Simulation summary

amorphous ternary oxide containing gallium and zinc in a mole ratio of 1 to 2, Zn atom (bonded to 4 O; 3.24 Å from the defect) at interstitial H (charge -1; as a hydroxyl; nearest metals Ga at 2.5 Å, Zn at 2.6 Å, Zn at 2.7 Å, Zn at 2.8 Å and Ga at 2.8 Å) by r2SCAN (remark: such values missed their lab check; a learned potential made the glass; metals trap two of the electrons, and in HSE06 such forms are almost never as stable as charge +1; the sign means little, as η is near 1) => C_Q(⁶⁷Zn) -16.4 MHz, quadrupole asymmetry parameter η 0.92
amorphous ternary oxide containing gallium and zinc in a mole ratio of 1 to 5, Zn atom (bonded to 4 O; 2.66 Å from the defect) at interstitial H (charge -1; as H on metal; nearest metals Zn at 1.6 Å, Zn at 1.7 Å, Zn at 2.7 Å, Zn at 2.9 Å and Zn at 3.0 Å) by r2SCAN (remark: such values missed their lab check; a learned potential made the glass; usually not the lowest form at this charge; includes a lasting rearrangement of the glass; the sign means little, as η is near 1) => C_Q(⁶⁷Zn) -25.8 MHz, quadrupole asymmetry parameter η 0.97
amorphous ternary oxide containing indium and zinc in a mole ratio of 1 to 5, Zn atom (bonded to 4 O; 1.93 Å from the defect) at an O vacancy (charge +2; the missing O was bonded to 1 In and 3 Zn; nearest metals Zn at 1.7 Å, Zn at 1.9 Å, Zn at 2.5 Å, In at 2.7 Å and Zn at 3.3 Å) by r2SCAN (remark: such values missed their lab check; a learned potential made the glass; includes a lasting rearrangement of the glass) => C_Q(⁶⁷Zn) 18.0 MHz, quadrupole asymmetry parameter η 0.77